## Si(110) with singly terminated top-layer atoms (7.2 per nm² carrying F instead of H, any others keeping H), recoil ejection of SiF from the surface, recoil: 8.874 eV to whole SiF, direction: outward normal, Si-Si bonds to surface: 3, depth of group's Si below highest atom: 1.33 Å, cell: 1.25 nm², temperature: 0 K, one trajectory
r2SCAN molecular dynamics results
SiF center-of-mass kinetic energy along the surface normal at 115.29 fs: 0.41 eV
SiF center-of-mass kinetic energy along the surface normal at 155.79 fs: 0.33 eV